Within HSE03, Cd_In in trigonal ordered In0.25Ga0.75S (P3m1) (1 in 4) is found to have a computed widest gap in the density of states around EF of 1.576 eV and a computed energy gap between occupied and unoccupied states of 0.000 eV.